Relaxed structures from a DFT study of B substituting for Si at the coincidence interface of C54 TiSi2(001) with N-terminated wurtzite AlN(000-1)

They can include metastable forms and reference structures, such as a clean host or a free molecule. Learned potentials proposed many of the starting structures, and made any amorphous part.

A slab (Al36BN36Si53Ti27, net moment 6.3 μB), relaxed in r2SCAN with the first 30 atoms held:
153
Lattice="9.5153 0 0 4.7153 8.2648 0 0 0 36.82" pbc="T T F"
N 11.582 5.033 13.535
N 3.676 2.253 13.556
N 5.257 5.02 13.551
N 8.428 5.037 13.63
N 9.986 7.765 13.648
N 6.824 7.767 13.685
N 6.841 2.275 13.767
N 10.032 2.282 13.76
N 13.161 7.754 13.779
Al 3.707 0.455 14.214
Al 2.186 3.245 14.186
Al 5.184 3.232 14.203
Al 3.673 5.826 14.19
Al 6.824 5.908 14.205
Al 10.04 5.924 14.163
Al 0.548 0.425 14.349
Al 6.831 0.414 14.312
Al 8.44 3.239 14.296
Si 3.765 4.089 16.39
Si 3.748 1.201 16.672
Si 6.241 5.48 16.676
Si 10.752 5.456 16.682
Si 6.358 0.007 16.789
Ti 6.246 2.646 16.754
Ti 10.914 2.659 16.809
Si 8.569 3.918 16.786
Ti 8.534 6.824 16.816
Ti 13.298 6.858 16.801
Si 6.066 8.249 16.817
Si 8.641 1.272 16.925
N 3.695 0.432 6.529
N 8.441 3.187 6.5
N 3.668 5.942 6.546
N 0.526 0.437 6.556
N 6.869 0.432 6.555
N 2.096 3.186 6.564
N 5.265 3.187 6.576
N 6.841 5.941 6.559
N 10.013 5.939 6.577
Al 3.642 2.225 6.866
Al 6.912 2.297 6.88
Al 10.007 2.321 6.859
Al 8.395 4.972 6.863
Al 11.655 5.005 6.869
Al 5.234 5.071 6.87
Al 13.173 7.72 6.882
Al 6.878 7.773 6.861
Al 9.947 7.809 6.881
N 6.842 2.248 8.828
N 10.021 2.239 8.833
N 3.698 2.281 8.841
N 5.267 4.997 8.842
N 8.436 5.028 8.835
N 11.573 5.024 8.845
N 6.79 7.783 8.83
N 10.028 7.77 8.83
N 13.168 7.815 8.829
Al 3.69 0.428 9.231
Al 3.666 5.951 9.218
Al 0.517 0.437 9.348
Al 6.874 0.435 9.345
Al 2.084 3.178 9.252
Al 5.274 3.177 9.316
Al 8.442 3.177 9.264
Al 6.841 5.947 9.27
Al 10.006 5.944 9.311
N 3.693 0.417 11.196
N 2.082 3.177 11.205
N 5.285 3.175 11.234
N 3.671 5.964 11.188
N 6.847 5.952 11.211
N 10.001 5.953 11.223
N 0.515 0.435 11.294
N 6.877 0.437 11.289
N 8.438 3.177 11.253
Al 11.599 5.026 11.629
Al 3.679 2.254 11.653
Al 5.259 5.029 11.65
Al 8.423 5.027 11.694
Al 6.833 7.773 11.733
Al 9.986 7.777 11.714
Al 6.856 2.273 11.764
Al 10.032 2.275 11.756
Al 13.174 7.762 11.775
Si 4.941 3.35 18.818
Ti 12.134 4.736 18.778
Ti 5.009 0.601 18.867
Si 2.7 1.999 18.872
Si 7.4 1.989 18.932
Si 9.737 3.334 18.931
Ti 7.375 4.735 18.894
Si 5.037 6.127 18.876
Si 9.794 6.128 18.887
Si 7.309 7.479 18.91
Si 12.083 7.479 18.922
Ti 9.78 0.597 19.031
Ti 2.626 0.615 21.033
Si 5.066 2.013 20.989
Si 2.576 3.357 20.983
Ti 5.007 4.718 21.02
Ti 9.75 4.749 21.04
Si 7.404 6.131 21.044
Si 12.172 6.096 20.999
Si 9.713 7.485 21.014
Ti 7.411 0.591 21.068
Si 9.788 2.017 21.096
Si 7.349 3.341 21.062
Si 4.943 7.436 21.091
Ti 3.823 2.668 23.096
Ti 10.938 6.782 23.131
Si 8.581 8.178 23.121
Si 1.416 1.277 23.186
Si 6.162 1.291 23.173
Ti 8.565 2.674 23.215
Si 10.983 4.044 23.154
Si 6.22 4.084 23.206
Si 3.791 5.423 23.161
Si 8.527 5.404 23.17
Ti 6.183 6.797 23.191
Si 13.339 8.181 23.221
Si 3.801 1.262 25.192
Si 3.714 4.025 25.173
Si 11.027 8.175 25.225
Ti 10.947 2.674 25.347
Si 10.922 5.396 25.278
Si 6.302 5.492 25.337
Ti 8.595 6.826 25.287
Si 6.151 8.2 25.329
Si 8.55 1.286 25.379
Ti 6.147 2.707 25.377
Si 8.544 4.097 25.366
Ti 13.356 6.741 25.369
B 4.953 4.732 26.582
Ti 5.045 0.555 27.266
Si 2.821 1.894 27.397
Si 9.863 6.149 27.392
Si 7.324 7.605 27.431
Ti 9.865 0.751 27.511
Si 9.667 3.44 27.472
Ti 12.157 4.661 27.458
Si 7.337 1.928 27.55
Si 12.322 7.405 27.579
Ti 7.365 4.722 27.659
Si 4.937 3.153 27.765
Si 1.591 2.673 29.25
Si 8.485 6.827 29.35
Ti 6.189 0.152 29.519
Ti 10.125 4.929 29.568
Ti 8.675 2.377 29.658
Si 6.255 2.987 29.672
Si 12.335 6.137 29.679
Si 13.52 8.068 29.655
Si 7.7 4.721 30.399

A slab (Al36BN36Si53Ti27, net moment 6 μB), relaxed in r2SCAN with the first 30 atoms held:
153
Lattice="9.5153 0 0 4.7153 8.2648 0 0 0 36.82" pbc="T T F"
N 11.582 5.033 13.535
N 3.676 2.253 13.556
N 5.257 5.02 13.551
N 8.428 5.037 13.63
N 9.986 7.765 13.648
N 6.824 7.767 13.685
N 6.841 2.275 13.767
N 10.032 2.282 13.76
N 13.161 7.754 13.779
Al 3.707 0.455 14.214
Al 2.186 3.245 14.186
Al 5.184 3.232 14.203
Al 3.673 5.826 14.19
Al 6.824 5.908 14.205
Al 10.04 5.924 14.163
Al 0.548 0.425 14.349
Al 6.831 0.414 14.312
Al 8.44 3.239 14.296
Si 3.765 4.089 16.39
Si 3.748 1.201 16.672
Si 6.241 5.48 16.676
Si 10.752 5.456 16.682
Si 6.358 0.007 16.789
Ti 6.246 2.646 16.754
Ti 10.914 2.659 16.809
Si 8.569 3.918 16.786
Ti 8.534 6.824 16.816
Ti 13.298 6.858 16.801
Si 6.066 8.249 16.817
Si 8.641 1.272 16.925
N 3.696 0.432 6.529
N 8.441 3.187 6.5
N 3.669 5.942 6.546
N 0.526 0.437 6.555
N 6.869 0.432 6.555
N 2.096 3.186 6.564
N 5.265 3.187 6.576
N 6.841 5.941 6.559
N 10.013 5.939 6.577
Al 3.643 2.225 6.866
Al 6.912 2.297 6.88
Al 10.008 2.321 6.859
Al 8.395 4.972 6.864
Al 11.655 5.005 6.869
Al 5.234 5.071 6.87
Al 13.173 7.72 6.882
Al 6.877 7.773 6.861
Al 9.947 7.809 6.881
N 6.842 2.248 8.828
N 10.021 2.239 8.833
N 3.698 2.281 8.841
N 5.267 4.997 8.842
N 8.436 5.028 8.835
N 11.573 5.024 8.845
N 6.791 7.783 8.83
N 10.029 7.77 8.83
N 13.168 7.815 8.829
Al 3.69 0.428 9.231
Al 3.666 5.951 9.218
Al 0.517 0.437 9.348
Al 6.874 0.435 9.345
Al 2.085 3.178 9.253
Al 5.274 3.177 9.316
Al 8.442 3.177 9.264
Al 6.841 5.947 9.271
Al 10.006 5.944 9.311
N 3.693 0.416 11.196
N 2.082 3.177 11.206
N 5.285 3.175 11.234
N 3.671 5.964 11.188
N 6.847 5.952 11.211
N 10.001 5.952 11.223
N 0.515 0.435 11.293
N 6.877 0.437 11.289
N 8.438 3.177 11.253
Al 11.599 5.026 11.629
Al 3.679 2.254 11.653
Al 5.259 5.029 11.65
Al 8.423 5.027 11.694
Al 6.833 7.773 11.733
Al 9.986 7.777 11.714
Al 6.856 2.273 11.764
Al 10.032 2.275 11.756
Al 13.173 7.762 11.775
Si 4.941 3.349 18.82
Ti 12.135 4.735 18.781
Ti 5.008 0.602 18.872
Si 2.698 2 18.875
Si 7.397 1.992 18.929
Si 9.737 3.335 18.928
Ti 7.374 4.737 18.891
Si 5.035 6.125 18.875
Si 9.793 6.128 18.886
Si 7.312 7.479 18.908
Si 12.085 7.477 18.921
Ti 9.78 0.597 19.03
Ti 2.625 0.613 21.032
Si 5.046 2.017 21.004
Si 2.586 3.356 20.993
Ti 5.005 4.72 21.02
Ti 9.749 4.746 21.038
Si 7.4 6.13 21.04
Si 12.173 6.093 21.008
Si 9.709 7.483 21.02
Ti 7.407 0.593 21.057
Si 9.795 2.018 21.089
Si 7.345 3.346 21.052
Si 4.952 7.433 21.083
Ti 3.819 2.679 23.144
Si 10.981 4.039 23.148
Ti 10.938 6.797 23.137
Si 8.579 8.192 23.129
Si 1.415 1.269 23.189
Si 6.163 1.295 23.157
Ti 8.565 2.672 23.193
Si 6.221 4.09 23.196
Si 3.779 5.412 23.157
Si 8.529 5.408 23.159
Ti 6.188 6.8 23.192
Si 13.35 8.193 23.189
Si 3.819 1.245 25.241
Si 10.921 5.383 25.246
Si 10.973 8.197 25.247
Si 8.565 1.271 25.335
Ti 6.201 2.675 25.326
Ti 10.975 2.663 25.327
Si 3.859 4.088 25.291
Si 8.56 4.091 25.314
Ti 8.538 6.813 25.263
Ti 13.316 6.797 25.322
Si 6.122 5.426 25.389
Si 6.205 8.185 25.353
Si 9.756 6.152 27.317
Ti 5.038 0.588 27.389
Si 2.82 1.921 27.414
Si 9.694 3.406 27.432
Ti 12.117 4.696 27.445
Si 12.094 7.433 27.428
Ti 9.846 0.71 27.504
Si 7.39 1.944 27.468
Si 4.954 3.4 27.486
Ti 7.385 4.692 27.555
Si 4.923 6.211 27.613
Si 7.364 7.48 27.552
B 8.35 6.35 28.921
Si 1.639 2.75 29.252
Ti 6.77 0.412 29.497
Si 6.28 3.053 29.451
Ti 10.121 5.054 29.473
Ti 8.722 2.431 29.632
Si 12.451 6.215 29.569
Si 13.91 8.035 29.762
Si 7.736 4.855 30.205
